Simulation summary

Q: What does r²SCAN give for Sr9Lu3ScGa2O18 (11-20) [#165]?
A: The surface energy per unit area is 1.01 J/m2.

Q: What does r²SCAN+U give for Cu3TiO4 [#10]?
A: The bulk modulus is 145 GPa.

Task: estimate the r²SCAN result for PbTh3O8 [#217].
Answer: volumetric mass density 9.94 g/cc, energy above the lowest-energy combination of other phases 73 meV/atom and cohesive energy (E_coh) 6.93 eV atom⁻¹

Q: What does r²SCAN give for CoAlO3 (102) [#33] (no spin) (remark: may be polar)?
A: The surface energy per unit area is 2.61 J/m2.

Task: estimate the G0W0 with the Wannier-Mott model (from r²SCAN) result for Bi2MgS4 [#227] (remark: estimated for the indirect exciton, with the direct one at 2.94 eV, and with the binding by the Wannier-Mott model).
Answer: computed optical energy gap from BSE on top of G0W0 2.52 eV

Task: estimate the r²SCAN result for In6Ga17IrO36 (-111) [#1].
Answer: surface energy per unit area 0.67 J/m2

Q: What does HSE06 give for Zn11Ga6Ti6O32 [#166]?
A: The magnetic moment is 0.00 μB per atom.

Task: estimate the HSE06 with spin-orbit coupling where it matters, at 300 K result for Cs2Rb2BaSrTh2O8 [C2/m] (carriers: holes).
Answer: HSE06 hole DOS mass 2.21 m_e

Q: What does r²SCAN give for KNaLaTaO5 [P4/nmm]?
A: The magnetic moment is 0.00 μB per atom.

Q: What does r²SCAN+rVV10 give for K2In(HF2)S2 (201) [#20]?
A: The surface energy per unit area is 0.54 J/m2.

Task: estimate the r²SCAN result for ReAlSi (110) [#107].
Answer: work function φ 4.39 eV

Q: What does r²SCAN+rVV10 give for BaAg2O2 [#141]?
A: The volume per atom is 18.1 Å³ per atom.